Computed values

Crystal  Space group  Case  Method  Remark  Result
Hf3S5Te  P3m1  iodine-on-sulfur substitution (site 3 of 5), on 1 of 20 sublattice sites  GAM  -  density of states N(E) averaged over approximately E_F ± 0.4 eV 0.283 states/eV per atom
IrRu3O8  Immm  -  PBEsol  -  density of states N(E) averaged over approximately E_F ± 0.4 eV 0.549 states/eV per atom; Hill-averaged shear modulus G_H 101.4 GPa; Young's modulus (Voigt–Reuss–Hill average) 272.4 GPa; Γ-point frequency of the computational cell's topmost phonon branch 718.7 1/cm; energy of mixing ΔE_mix (reference states: RuO2 and IrO2, both in space group P42/mnm) -10.71 meV per atom; Poisson's ratio (Voigt–Reuss–Hill average) 0.343
niobium hemicarbide (Nb2C)  P-3m1  magnesium-on-niobium substitution, on 1 of 18 sublattice sites  r²SCAN+SOC  -  density of states N(E) averaged over approximately E_F ± 0.4 eV 0.427 states/eV per atom
NbTi2SnS8  C2  indium-on-titanium substitution (site 1 of 2), on 1 of 8 sublattice sites  r²SCAN+D3(BJ)  -  density of states N(E) averaged over approximately E_F ± 0.4 eV 0.259 states/eV per atom
Co2AlSi2  P-3m1  rhenium-on-cobalt substitution, on 1 of 12 sublattice sites  HSE06  -  density of states N(E) averaged over approximately E_F ± 0.4 eV 0.274 states/eV per atom
Cu4MnTeSe3  Cm  -  PBEsol  -  density of states N(E) averaged over approximately E_F ± 0.4 eV 0.410 states/eV per atom; degree of spin polarisation around E_F 56.47 %; largest atomic spin magnetic moment 3.282 μB; energy of mixing ΔE_mix (reference states: Cu4MnSe4 and Cu4MnTe4, both in space group I-42m) 3.785 meV per atom
BaHf4S8  R-3m  neutral vacant hafnium site (site 2 of 2), 26-atom host supercell  HSE06  -  density of states N(E) averaged over approximately E_F ± 0.4 eV 0.311 states/eV per atom
CrMn2Ni  Fm-3m  -  BEEF-vdW  doubtful  density of states N(E) averaged over approximately E_F ± 0.4 eV 1.088 states/eV per atom; degree of spin polarisation around E_F -36.83 %; largest atomic spin magnetic moment 2.547 μB
Pd6Sn2Te  P-62m  silver-on-palladium substitution (13-fold site), on 1 of 18 sublattice sites  HSE06  -  density of states N(E) averaged over approximately E_F ± 0.4 eV 0.313 states/eV per atom
PtNi2Al3  P4/mmm  Pb substituting for Al (14-fold site), 1 in 12  LDA  -  density of states N(E) averaged over approximately E_F ± 0.4 eV 0.390 states/eV per atom
CuAuSn  I4/mmm  lithium-on-gold substitution, on 1 of 10 sublattice sites  r2SCAN  -  density of states N(E) averaged over approximately E_F ± 0.4 eV 0.296 states/eV per atom
Pd3Cd  Pm-3m  -  r2SCAN  -  density of states N(E) averaged over approximately E_F ± 0.4 eV 0.831 states/eV per atom